DFT results

| Compound | Symmetry | System | Method | Remark | Result |
|---|---|---|---|---|---|
| 4H-SiC | - | complex of vanadium on the silicon site and phosphorus on the silicon site, in its lowest form at each charge | HSE06 hybrid DFT | not checked against measurements | ΔEf (q = +1, EF = E_VBM) at a hydrostatic volume change ΔV/V0 = -1.5% 22 meV; ΔEf (q = +1, EF = E_VBM) at a hydrostatic volume change ΔV/V0 = +1.5% -22 meV; change in defect formation energy at -2% biaxial strain in the (001) plane for charge state +1, with the Fermi level at the VBM 185 meV; change in defect formation energy at +2% biaxial strain in the (001) plane for charge state +1, with the Fermi level at the VBM -44 meV; formation energy at -1% strain under [100] uniaxial stress relative to the unstrained crystal, charge state +1, energetically most favourable orientation, Fermi level at the valence band maximum 74 meV; formation energy at +1% strain under [100] uniaxial stress relative to the unstrained crystal, charge state +1, energetically most favourable orientation, Fermi level at the valence band maximum -14 meV |
| wurtzite AlN | P6₃mc, no. 186 | yttrium–hafnium defect pair (Y(Al)–Hf(Al)), in its lowest form at each charge | HSE06 hybrid DFT | not checked against measurements | ΔEf (q = +1, EF = E_VBM) at a hydrostatic volume change ΔV/V0 = -1.5% 406 meV; ΔEf (q = +1, EF = E_VBM) at a hydrostatic volume change ΔV/V0 = +1.5% -394 meV; change in defect formation energy at -2% biaxial strain in the (001) plane for charge state +1, with the Fermi level at the VBM 825 meV; change in defect formation energy at +2% biaxial strain in the (001) plane for charge state +1, with the Fermi level at the VBM -839 meV; formation energy at -1% strain under [100] uniaxial stress relative to the unstrained crystal, charge state +1, energetically most favourable orientation, Fermi level at the valence band maximum 139 meV; formation energy at +1% strain under [100] uniaxial stress relative to the unstrained crystal, charge state +1, energetically most favourable orientation, Fermi level at the valence band maximum -153 meV |
| zinc-blende GaSb | F-43m | Ga on Sb's site, in its lowest form at each charge | HSE06 hybrid DFT | not checked against measurements | ΔEf (q = -2, EF = E_VBM) at a hydrostatic volume change ΔV/V0 = -1.5% -40 meV; ΔEf (q = -2, EF = E_VBM) at a hydrostatic volume change ΔV/V0 = +1.5% 33 meV; strain-induced change in formation energy of the defect in charge state -2 with the Fermi level at the valence band maximum, most favourable orientation, (001) biaxial strain of -2% -232 meV; strain-induced change in formation energy of the defect in charge state -2 with the Fermi level at the valence band maximum, most favourable orientation, (001) biaxial strain of +2% -238 meV; formation energy at -1% strain under [110] uniaxial stress relative to the unstrained crystal, charge state -2, energetically most favourable orientation, Fermi level at the valence band maximum -136 meV; formation energy at +1% strain under [110] uniaxial stress relative to the unstrained crystal, charge state -2, energetically most favourable orientation, Fermi level at the valence band maximum -55 meV |
| diamond cubic Si | - | fluorine–selenium defect pair (Fᵢ–Se(Si)), in its lowest form at each charge | HSE06 hybrid DFT | - | change in defect formation energy at -1.5% volumetric strain under hydrostatic deformation, charge state 0 135 meV; change in defect formation energy at +1.5% volumetric strain under hydrostatic deformation, charge state 0 -136 meV; ΔE_form (-1% strain, uniaxial stress ∥ [110], q = 0, most stable orientation) -15 meV |
| HfZrO4 | Pc | Ta on Hf's site next to interstitial O, an ordered alloy, in its lowest form at each charge | HSE06 hybrid DFT | not checked against measurements | ΔEf (q = +1, EF = E_VBM) at a hydrostatic volume change ΔV/V0 = -1.5% 56 meV; ΔEf (q = +1, EF = E_VBM) at a hydrostatic volume change ΔV/V0 = +1.5% -67 meV; change in defect formation energy at -2% biaxial strain in the (001) plane for charge state +1, with the Fermi level at the VBM -73 meV; change in defect formation energy at +2% biaxial strain in the (001) plane for charge state +1, with the Fermi level at the VBM 27 meV; formation energy relative to the unstrained crystal at -1% strain under [100] uniaxial stress, charge +1, Fermi energy at the valence band edge 29 meV; formation energy relative to the unstrained crystal at +1% strain under [100] uniaxial stress, charge +1, Fermi energy at the valence band edge -32 meV |
| beta-Ga₂O₃ | C2/m, no. 12 | zinc–titanium defect pair (Zn(Ga)–Ti(Ga)), in its lowest form at each charge | HSE06 hybrid DFT | not checked against measurements | change in defect formation energy at -1.5% volumetric strain under hydrostatic deformation, charge state 0 80 meV; change in defect formation energy at +1.5% volumetric strain under hydrostatic deformation, charge state 0 -80 meV; ΔE_form (-2% biaxial strain, (001) plane, q = 0) 143 meV; ΔE_form (+2% biaxial strain, (001) plane, q = 0) -158 meV; formation energy relative to the unstrained crystal at -1% strain under [100] uniaxial stress, defect charge 0 16 meV; formation energy relative to the unstrained crystal at +1% strain under [100] uniaxial stress, defect charge 0 -16 meV |
| monoclinic ZrO₂ | - | niobium–fluorine defect pair (Nb(Zr)–F(O)), in its lowest form at each charge | HSE06 hybrid DFT | the pair may not be bound; not checked against measurements | ΔEf (q = +2, EF = E_VBM) at a hydrostatic volume change ΔV/V0 = -1.5% -67 meV; ΔEf (q = +2, EF = E_VBM) at a hydrostatic volume change ΔV/V0 = +1.5% 28 meV; change in defect formation energy at -2% biaxial strain in the (001) plane for charge state +2, with the Fermi level at the VBM -380 meV; change in defect formation energy at +2% biaxial strain in the (001) plane for charge state +2, with the Fermi level at the VBM 195 meV; formation energy relative to the unstrained crystal at -1% strain under [100] uniaxial stress, charge +2, Fermi energy at the valence band edge -89 meV; formation energy relative to the unstrained crystal at +1% strain under [100] uniaxial stress, charge +2, Fermi energy at the valence band edge 82 meV |
| zinc-blende GaP | F4̄3m, no. 216 | chromium on the gallium site, in its lowest form at each charge | HSE06 hybrid DFT | not checked against measurements | ΔEf (q = -1, EF = E_VBM) at a hydrostatic volume change ΔV/V0 = -1.5% 24 meV; ΔEf (q = -1, EF = E_VBM) at a hydrostatic volume change ΔV/V0 = +1.5% -25 meV; strain-induced change in formation energy of the defect in charge state -1 with the Fermi level at the valence band maximum, most favourable orientation, (001) biaxial strain of -2% -122 meV; strain-induced change in formation energy of the defect in charge state -1 with the Fermi level at the valence band maximum, most favourable orientation, (001) biaxial strain of +2% -304 meV; formation energy at -1% strain under [110] uniaxial stress relative to the unstrained crystal, charge state -1, energetically most favourable orientation, Fermi level at the valence band maximum -74 meV; formation energy at +1% strain under [110] uniaxial stress relative to the unstrained crystal, charge state -1, energetically most favourable orientation, Fermi level at the valence band maximum -75 meV |
| β-Si3N4 | P63/m | Ge on Si's site next to a vacancy of N, in its lowest form at each charge | HSE06 hybrid DFT | not checked against measurements | ΔEf (q = -1, EF = E_VBM) at a hydrostatic volume change ΔV/V0 = -1.5% 11 meV; ΔEf (q = -1, EF = E_VBM) at a hydrostatic volume change ΔV/V0 = +1.5% -25 meV; change in defect formation energy at -2% biaxial strain in the (001) plane for charge state -1, with the Fermi level at the VBM -388 meV; formation energy at -1% strain under [100] uniaxial stress relative to the unstrained crystal, charge state -1, energetically most favourable orientation, Fermi level at the valence band maximum -106 meV; formation energy at +1% strain under [100] uniaxial stress relative to the unstrained crystal, charge state -1, energetically most favourable orientation, Fermi level at the valence band maximum -6 meV |
| cubic ZnSe | - | zinc divacancy (V(Zn)–V(Zn)), in its lowest form at each charge | HSE06 hybrid DFT | the pair may not be bound; not checked against measurements | ΔEf (q = -4, EF = E_VBM) at a hydrostatic volume change ΔV/V0 = -1.5% -108 meV; ΔEf (q = -4, EF = E_VBM) at a hydrostatic volume change ΔV/V0 = +1.5% 74 meV; strain-induced change in formation energy of the defect in charge state -4 with the Fermi level at the valence band maximum, most favourable orientation, (001) biaxial strain of -2% -401 meV; strain-induced change in formation energy of the defect in charge state -4 with the Fermi level at the valence band maximum, most favourable orientation, (001) biaxial strain of +2% -344 meV; formation energy at -1% strain under [110] uniaxial stress relative to the unstrained crystal, charge state -4, energetically most favourable orientation, Fermi level at the valence band maximum -218 meV; formation energy at +1% strain under [110] uniaxial stress relative to the unstrained crystal, charge state -4, energetically most favourable orientation, Fermi level at the valence band maximum -82 meV |
| hexagonal GaN | - | fluorine–calcium defect pair (Fᵢ–Ca(Ga)), in its lowest form at each charge | HSE06 hybrid DFT | not checked against measurements | ΔEf (q = -1, EF = E_VBM) at a hydrostatic volume change ΔV/V0 = -1.5% 340 meV; ΔEf (q = -1, EF = E_VBM) at a hydrostatic volume change ΔV/V0 = +1.5% -333 meV; change in defect formation energy at -2% biaxial strain in the (001) plane for charge state -1, with the Fermi level at the VBM 681 meV; change in defect formation energy at +2% biaxial strain in the (001) plane for charge state -1, with the Fermi level at the VBM -847 meV; formation energy at -1% strain under [100] uniaxial stress relative to the unstrained crystal, charge state -1, energetically most favourable orientation, Fermi level at the valence band maximum 67 meV; formation energy at +1% strain under [100] uniaxial stress relative to the unstrained crystal, charge state -1, energetically most favourable orientation, Fermi level at the valence band maximum -173 meV |
| rutile GeO₂ | P4₂/mnm, no. 136 | platinum on the germanium site, in its lowest form at each charge | HSE06 hybrid DFT | not checked against measurements | change in defect formation energy at -1.5% volumetric strain under hydrostatic deformation, charge state 0 109 meV; change in defect formation energy at +1.5% volumetric strain under hydrostatic deformation, charge state 0 -101 meV; ΔE_form (-2% biaxial strain, (001) plane, q = 0) 116 meV; ΔE_form (+2% biaxial strain, (001) plane, q = 0) -44 meV; formation energy relative to the unstrained crystal at -1% strain under [100] uniaxial stress, defect charge 0 9 meV; formation energy relative to the unstrained crystal at +1% strain under [100] uniaxial stress, defect charge 0 -13 meV |
| MgO | Fm-3m | Ti on Mg's site next to interstitial H, in its lowest form at each charge | HSE06 hybrid DFT | the supercell may bias an open shell's anisotropy; not checked against measurements | ΔEf (q = -1, EF = E_VBM) at a hydrostatic volume change ΔV/V0 = -1.5% 203 meV; ΔEf (q = -1, EF = E_VBM) at a hydrostatic volume change ΔV/V0 = +1.5% -198 meV; strain-induced change in formation energy of the defect in charge state -1 with the Fermi level at the valence band maximum, most favourable orientation, (001) biaxial strain of -2% 291 meV; strain-induced change in formation energy of the defect in charge state -1 with the Fermi level at the valence band maximum, most favourable orientation, (001) biaxial strain of +2% -411 meV; formation energy at -1% strain under [110] uniaxial stress relative to the unstrained crystal, charge state -1, energetically most favourable orientation, Fermi level at the valence band maximum 46 meV; formation energy at +1% strain under [110] uniaxial stress relative to the unstrained crystal, charge state -1, energetically most favourable orientation, Fermi level at the valence band maximum -139 meV |
| zircon-type HfSiO₄ | - | yttrium–nitrogen defect pair (Y(Hf)–N(O)), in its lowest form at each charge | HSE06 hybrid DFT | the pair may not be bound; the supercell may bias an open shell's anisotropy; not checked against measurements | ΔEf (q = -1, EF = E_VBM) at a hydrostatic volume change ΔV/V0 = -1.5% 253 meV; ΔEf (q = -1, EF = E_VBM) at a hydrostatic volume change ΔV/V0 = +1.5% -251 meV; change in defect formation energy at -2% biaxial strain in the (001) plane for charge state -1, with the Fermi level at the VBM 471 meV; change in defect formation energy at +2% biaxial strain in the (001) plane for charge state -1, with the Fermi level at the VBM -430 meV; formation energy at -1% strain under [100] uniaxial stress relative to the unstrained crystal, charge state -1, energetically most favourable orientation, Fermi level at the valence band maximum 85 meV; formation energy at +1% strain under [100] uniaxial stress relative to the unstrained crystal, charge state -1, energetically most favourable orientation, Fermi level at the valence band maximum -128 meV |
| zinc-blende InP | F-43m | Rh on In's site, in its lowest form at each charge | HSE06 hybrid DFT | the spin is unsure | change in defect formation energy at -1.5% volumetric strain under hydrostatic deformation, charge state 0 -108 meV; change in defect formation energy at +1.5% volumetric strain under hydrostatic deformation, charge state 0 104 meV; ΔEf at -2% biaxial strain in the (001) plane, lowest-energy defect orientation, q = 0 -209 meV; ΔEf at +2% biaxial strain in the (001) plane, lowest-energy defect orientation, q = 0 -1 meV; ΔE_form (-1% strain, uniaxial stress ∥ [110], q = 0, most stable orientation) -72 meV; ΔE_form (+1% strain, uniaxial stress ∥ [110], q = 0, most stable orientation) -1 meV |
| HfO₂ (hafnium oxide) | Pca2₁, no. 29 | vacancy–yttrium defect pair (V(O)–Y(Hf)), in its lowest form at each charge | HSE06 hybrid DFT | not checked against measurements | ΔEf (q = +1, EF = E_VBM) at a hydrostatic volume change ΔV/V0 = -1.5% 105 meV; ΔEf (q = +1, EF = E_VBM) at a hydrostatic volume change ΔV/V0 = +1.5% -111 meV; change in defect formation energy at -2% biaxial strain in the (001) plane for charge state +1, with the Fermi level at the VBM 101 meV; change in defect formation energy at +2% biaxial strain in the (001) plane for charge state +1, with the Fermi level at the VBM -132 meV; formation energy relative to the unstrained crystal at -1% strain under [100] uniaxial stress, charge +1, Fermi energy at the valence band edge 31 meV; formation energy relative to the unstrained crystal at +1% strain under [100] uniaxial stress, charge +1, Fermi energy at the valence band edge -37 meV |